DFT results

| Crystal | Space group | System | Functional | Remark | Result |
|---|---|---|---|---|---|
| (100) epsilon-Ag3Sn surface | - | thickness t = 12.2 Å | GGA-PBE | - | work function 4.39 eV |
| InAl3AsP3 | Cm | - | r²SCAN | - | energy of mixing from InAl3P4 and InAl3As4 in the I-42m structure 3.203 meV/atom |
| InGaSe2 | R3m | sheet, 1 layer | PBEsol+D3(BJ) | doubtful | ionization potential 5.78 eV |
| AlCu | R-3m | point defect Va_Al⁰, 32 atoms/cell | GGA-PBE | - | density of states within about 0.4 eV of the Fermi level 0.353 states/eV per atom |
| CdHgZn2P2BrCl | Cm | - | GGA-PBEsol | - | formation energy -0.40 eV/atom |
| Ti3HfCN3 | P4/mmm | point defect F_N (next to 6 Ti), site fraction 1/12 | GGA-PBE | - | lattice constant a 4.372 Å; lattice constant c 4.418 Å; mean distance from the doped site to its 6 nearest neighbours 2.412 Å; change in volume per atom 1.695 % |
| 1T-TiSe2 | - | isolated sheet, 1L nanosheet | DFT-LDA | - | work function 5.58 eV |
| (110) InTe surface | Fm-3m | thickness t = 20.0 Å | GGA-PBE | - | work function 4.34 eV |
| SnGe2N4 | P2_1/m | point defect Va_Ge⁰ (site 1 of 2), 28 atoms/cell | GGA-PBEsol | doubtful | theoretical widest gap near the Fermi level 0.253 eV |
| TiRu2Al | P4/mmm | - | r²SCAN | doubtful: the average over energy may be far from the value at the Fermi level itself, and can even change the other way | density of states within about 0.4 eV of the Fermi level 0.515 states/eV per atom |
| antifluorite Li2S | Fm-3m | (111) surface, 6.6 Å film | PW91 | - | theoretical smallest direct gap 3.584 eV |
| Cs2NaCl3 | P-3m1 | neutral Na vacancy, 24-atom cell, from the pure elements | GGA-PBEsol | - | formation energy 4.77 eV |